Computed values

| Compound | Space group | Theory | Bulk modulus B_0 [GPa] | measured |
|---|---|---|---|---|
| ordered Sr0.5Ca1.5Zn | #123 | PBEsol | 24 | - |
| Ba6Au3As2P | Immm | PET-OMat-S+D3(BJ) (machine-learned potential) | 39 | - |
| Zr4Ca3SrN8 | #12 | MACE-MPA-0 (machine-learned potential) | 155 | - |
| ordered AgCl0.5I0.5 | #122 | PET-OMAD-S (machine-learned potential) | 35 | - |
| ScNaCs2H6 | #225 | PET-MAD-S 1.6 (machine-learned potential) | 20 | - |
| Cu2Co3 | #166 | PBEsol | 205 | - |
| TaVGe | Imma | PET-OMat-S (machine-learned potential) | 186 | - |
| VTiNb2O8 | #65 | PBEsol | 229 | - |
| ScAlGe | I4/mmm | PET-OMat-S (machine-learned potential) | 84 | - |
| B2 CoAl | Pm-3m | EAM (force field) | 131 | bulk modulus 162 GPa (CsCl type) |
| Ga2Ta4C | #55 | MACE-MPA-0 (machine-learned potential) | 172 | - |
| AlTi2O5 | #63 | PBEsol | 190 | - |
| Cu2IrMg4 | #166 | PBEsol | 74 | - |
| MgHf3Pt2 | Pmc21 | MACE-MPA-0 (machine-learned potential) | 127 | - |
| AgScSe2 | #164 | MACE-MPA-0 (machine-learned potential) | 61 | - |
| In2CS | #115 | PET-OMAD-S+D3(BJ) (machine-learned potential) | 86 | - |
| Ru3W | #139 | MACE-MPA-0 (machine-learned potential) | 314 | - |
| Ga2PdY2 | #12 | PET-OMat-S (machine-learned potential) | 78 | - |
| Cu2NiCo2 | #166 | PET-OMat-S (machine-learned potential) | 175 | - |
| Sr2MgZn | P4/mmm | HISS | 21 | - |
| Hg6CdZn3S4Te6 | #6 | Stillinger-Weber (force field) | 57 | - |
| CdBiO3 | R3 | PBEsol | 112 | - |
| CaSrGeS4 | #43 | PET-OMat-S (machine-learned potential) | 42 | - |
| B1 ScP | - | PBEsol | 104 | - |